- formation of HI* and Si* from SiI* and H* on the Ni-terminated (100) facet of delta-Ni2Si (axis convention b < a < c): rev-vdW-DF2 (remark: this method missed its lab check; a bond is so stretched that an adsorbate may be little more than its pieces; a lower path, on which other bonds change too, may exist) activation barrier from the separately adsorbed reactants 1.25 eV
- step in which adsorbed CH3C(CH2)CHC(CH2)CH2 and adsorbed O react to give adsorbed CH3C(CH)CHC(CH2)CH2 and adsorbed OH on Ru(10-15): rev-vdW-DF2 (remark: this method missed its lab check) activation barrier from the separately adsorbed reactants 2.13 eV
- Langmuir–Hinshelwood reaction between C6H6* and O* giving cyclo[CCHCHCHCHCH]* and OH* on Mo(111): r2SCAN+rVV10//rev-vdW-DF2 (remark: the same calculation in rev-vdW-DF2 missed its lab check) activation barrier from the separately adsorbed reactants 1.29 eV
- the reaction CCHCHCCHCHC* + O* → CCHCHCCHCC* + OH* on Rh(211): RPBE//rev-vdW-DF2 activation barrier from the separately adsorbed reactants 1.51 eV
- cyclo[CCCHCHCHCH]* + O* → cyclo[CCCCHCHCH]* + OH* on Ir(211): optB88-vdW//rev-vdW-DF2 (remark: the same calculation in rev-vdW-DF2 missed its lab check; the barrier may be too low, as DFT didn't follow the whole path) activation barrier from the separately adsorbed reactants 1.82 eV
- Rh(CH2CHCH2)2(ad) + H(ad) → Rh(CH2CHCH2)(ad) + CH3CHCH2(ad) on RhSi(011) (MnP prototype, Si termination, b < a < c): RPBE//rev-vdW-DF2 (remark: the saddle is only one stage's, and another may be higher; DFT didn't follow the whole path) activation barrier from the separately adsorbed reactants 0.65 eV
- cyclo[C(CHCH2)CHCHCHCH]* + O* → cyclo[C(CHCH)CHCHCHCH]* + OH* on Co(0001): RPBE//rev-vdW-DF2 activation barrier from the separately adsorbed reactants 1.10 eV
- surface reaction AlH(CH3)2F(ads) + TiF3(ads) → Ti(CH3)F3(ads) + AlH(CH3)F(ads) on Al-terminated Al3Ti(110): RPBE//rev-vdW-DF2 activation barrier from the separately adsorbed reactants 0.76 eV
- surface reaction AlBr(ads) + H(ads) → Al(ads) + HBr(ads) on Al/Sc-terminated Al3Sc(111): r2SCAN+rVV10//rev-vdW-DF2 (remark: the same calculation in rev-vdW-DF2 missed its lab check; only an estimate, as no saddle converged; the top lies below the separated reactants or products) activation barrier from the separately adsorbed reactants 1.84 eV
- elementary step AlH(CH3)2Cl* + NiCl* → AlH(CH3)Cl* + Ni(CH3)Cl* on Al/Ni-terminated NiAl(110): r2SCAN+rVV10//rev-vdW-DF2 (remark: the same calculation in rev-vdW-DF2 missed its lab check; the path may rise further; only an estimate, as no saddle converged) activation barrier from the separately adsorbed reactants 0.35 eV
- MeC(NMe)2* + N2H4* → MeC(NMe)(NHMe)* + NH2NH* on Cu(111), HMe-amd: N,N'-dimethylacetamidine, Me-amd: N,N'-dimethylacetamidinate: r2SCAN+rVV10//rev-vdW-DF2 (remark: the same calculation in rev-vdW-DF2 missed its lab check) activation barrier from the separately adsorbed reactants 0.45 eV
- SiF* + H* → HF* + Si* on the mixed cobalt–silicon-terminated (100) surface of CoSi: optB88-vdW//rev-vdW-DF2 (remark: the same calculation in rev-vdW-DF2 missed its lab check) activation barrier from the separately adsorbed reactants 1.54 eV
- the reaction CCCH2CH(O)O* + O* → CCCHCH(O)O* + OH* on W(110): rev-vdW-DF2 (remark: this method missed its lab check) activation barrier from the separately adsorbed reactants 2.11 eV
- chlorine abstraction from CpTiCl3* by AlCl2* to yield CpTiCl2* and AlCl3* on the Al-terminated (110) surface of γ-TiAl: r2SCAN+rVV10//rev-vdW-DF2 (remark: the same calculation in rev-vdW-DF2 missed its lab check; the energy of spin polarization is rev-vdW-DF2's; the program warned about an electronic state; the saddle is only one stage's, and another may be higher; a lower minimum lies just before the saddle; DFT didn't follow the whole path; the slab's lower magnetic state isn't used) activation barrier from the separately adsorbed reactants 0.14 eV
- the reaction CH3N(CH)CH2CN(CH3)CH3* + O* → CH3N(C)CH2CN(CH3)CH3* + OH* on Ni(111): rev-vdW-DF2 (remark: this method missed its lab check; a lower path, on which other bonds change too, may exist) activation barrier from the separately adsorbed reactants 1.10 eV
- the reaction Mo(OH)* + H* → Mo* + H2O* on Si-terminated hexagonal MoSi2(10-11): r2SCAN+rVV10//rev-vdW-DF2 (remark: the same calculation in rev-vdW-DF2 missed its lab check; the saddle is only one stage's, and another may be higher; DFT didn't follow the whole path) activation barrier from the separately adsorbed reactants 1.99 eV